First-principles data

v2-sregTM run on La-Y-Al compound LaY₄Al₅ (P4/mmm, tetragonal) finished: near-Fermi-level density of states (DOS, window half-width ≈ 0.2 eV) = 0.372 states/eV per atom
HSE06 run on La-Zn-In compound La₆ZnIn (I4/mmm, tetragonal), (100) surface, film thickness 5.3 Å finished: near-Fermi-level density of states (DOS, window half-width ≈ 0.2 eV) = 1.083 states/eV per atom
r2SCAN+rVV10 run on Fe3Pt4Ni2 (C2/m), (100) surface, 7.8 Å film finished: near-Fermi-level density of states (DOS, window half-width ≈ 0.2 eV) = 0.687 states/eV per atom
HSE06 run on Ti6CrGa5 (Immm), (001) surface, 18.0 Å film finished: near-Fermi-level density of states (DOS, window half-width ≈ 0.2 eV) = 0.658 states/eV per atom
r2SCAN+SOC run on (112̄0) Zr₄C₃P surface (R3̄m, rhombohedral), film thickness 6.7 Å finished: near-Fermi-level density of states (DOS, window half-width ≈ 0.2 eV) = 0.386 states/eV per atom
r2SCAN run on La-Y-Au compound La₃Y₂Au₃ (Immm, orthorhombic) finished: near-Fermi-level density of states (DOS, window half-width ≈ 0.2 eV) = 0.891 states/eV per atom
LDA run on PtTa2S4Se2 (C2/m), sheet, 1 layer finished: near-Fermi-level density of states (DOS, window half-width ≈ 0.2 eV) = 0.175 states/eV per atom
SCAN+rVV10 run on hafnium tantalum nitride (Hf₄TaN₄) (I4/m, tetragonal), (001) surface, film thickness 6.8 Å finished: near-Fermi-level density of states (DOS, window half-width ≈ 0.2 eV) = 0.421 states/eV per atom
PBEsol run on Cr-Ru-Al compound CrRu₅Al₄ (P4/mmm, tetragonal), (110) surface, film thickness 8.4 Å finished: near-Fermi-level density of states (DOS, window half-width ≈ 0.2 eV) = 0.943 states/eV per atom, spin polarization P close to the Fermi level = 12.27 %, max. atomic spin moment m_s = 1.353 μB
r2SCAN+SOC run on (0001) C40 niobium digermanide surface, film thickness 6.8 Å finished: near-Fermi-level density of states (DOS, window half-width ≈ 0.2 eV) = 0.886 states/eV per atom
PBEsol+SOC run on CoTeBr (Pmmn, orthorhombic) (remark: doubtful) finished: near-Fermi-level density of states (DOS, window half-width ≈ 0.2 eV) = 0.554 states/eV per atom
PBEsol run on Zr-Fe-Zn compound Zr₅FeZn₄ (P4/mmm, tetragonal), (110) surface, film thickness 9.2 Å finished: near-Fermi-level density of states (DOS, window half-width ≈ 0.2 eV) = 0.868 states/eV per atom, max. atomic spin moment m_s = 0.000 μB
r2SCAN run on hafnium nickel germanide (HfNiGe) (Pnma, orthorhombic), (010) surface, film thickness 7.7 Å finished: near-Fermi-level density of states (DOS, window half-width ≈ 0.2 eV) = 0.739 states/eV per atom
SCAN+rVV10 run on Mg-Pd compound MgPd₈ (I4/mmm, tetragonal) finished: near-Fermi-level density of states (DOS, window half-width ≈ 0.2 eV) = 1.157 states/eV per atom
optPBE-vdW run on Ir2AuZn3 (P4/mmm) finished: near-Fermi-level density of states (DOS, window half-width ≈ 0.2 eV) = 0.286 states/eV per atom
r2SCAN run on Ta-W-Mo compound TaW₂Mo (Fm3̄m, cubic) finished: near-Fermi-level density of states (DOS, window half-width ≈ 0.2 eV) = 0.389 states/eV per atom, average Fermi velocity = 8.289 10⁵ m/s
r2SCAN+SOC run on tantalum niobium tungsten carbide (Ta₂NbWC₄) (P4mm, tetragonal), (110) surface, film thickness 11.1 Å finished: near-Fermi-level density of states (DOS, window half-width ≈ 0.2 eV) = 0.394 states/eV per atom
r2SCAN run on Cr-Pt-Ni compound CrPtNi₃ (C2/m, monoclinic), (100) surface, film thickness 12.7 Å finished: near-Fermi-level density of states (DOS, window half-width ≈ 0.2 eV) = 1.410 states/eV per atom
r2SCAN+SOC run on ordered Mg₀.₈Zn₀.₂Y (P4/mmm, tetragonal) finished: near-Fermi-level density of states (DOS, window half-width ≈ 0.2 eV) = 1.084 states/eV per atom
PBEsol run on Pt-Cu-Zn compound Pt₂CuZn (I4/mmm, tetragonal), (100) surface, film thickness 7.9 Å finished: near-Fermi-level density of states (DOS, window half-width ≈ 0.2 eV) = 0.458 states/eV per atom
rMS-RPBEl run on strontium platinum tin arsenide (SrPt₂SnAs) (P2₁/m, monoclinic), (010) surface, film thickness 6.7 Å finished: near-Fermi-level density of states (DOS, window half-width ≈ 0.2 eV) = 0.584 states/eV per atom
HSE06 run on Ca-Pd-Cu compound Ca₃PdCu (P2₁/m, monoclinic), (010) surface, film thickness 8.3 Å finished: near-Fermi-level density of states (DOS, window half-width ≈ 0.2 eV) = 0.465 states/eV per atom
PBEsol run on TaFeB (P-62m), (10-10) surface, 5.1 Å film finished: near-Fermi-level density of states (DOS, window half-width ≈ 0.2 eV) = 0.787 states/eV per atom, spin polarization P close to the Fermi level = -16.22 %, max. atomic spin moment m_s = 1.301 μB
vdW-DF-C09 run on Pt-Ni compound Pt₂Ni (I4₁/amd, tetragonal), (001) surface, film thickness 17.1 Å finished: near-Fermi-level density of states (DOS, window half-width ≈ 0.2 eV) = 1.643 states/eV per atom, spin polarization P close to the Fermi level = -44.01 %, max. atomic spin moment m_s = 0.814 μB